First-principles data

- wurtzite AlN (P6_3mc), Al-site Y paired with a vacant Al site, charge 0, spin 3/2, about Cs symmetry, nucleus: Al with 4 N at 1.87 to 1.89 Å, 1.87 Å from the atom with the most spin, mean of 2 alike: DFT-HSE06 ²⁷Al C_Q -3.31 MHz, EFG asymmetry (V_xx − V_yy)/V_zz 0.61, N↑ − N↓ in the atom's Voronoi cell 0.000 electrons, atomic s spin population ρ_s (PAW sphere) -0.003 electrons, l = 1 component of the spin population in the atom's PAW sphere -0.005 electrons, d-projected spin magnetization within the atom's PAW sphere 0.004 electrons
- α-Al2O3 (R-3c), Hf on Al's site next to Si on Al's site, charge -1, spin 1/2, about C3 symmetry, nucleus: Al with 6 O at 1.85 to 1.98 Å, 4.69 Å from the atom with the most spin, mean of 3 alike: PBEsol on HSE06 geometries (remark: this charge is never the stable one) ²⁷Al C_Q 2.19 MHz, N↑ − N↓ in the atom's Voronoi cell 0.003 electrons